Calculated properties

BaAl4O7(10-1) surface [C2/c, monoclinic] by r2SCAN -> surface energy γ 1.4 J/m²
chalcopyrite-type ZnSnP2(001) surface by r2SCAN -> surface energy γ 0.9 J/m²
ZrAsTe [Immm] by vdW-DF-cx -> net magnetic moment μ 0.0 μ_B/atom
Cs3MnH5 [I4/mcm, tetragonal] by r2SCAN -> bulk modulus B0 13 GPa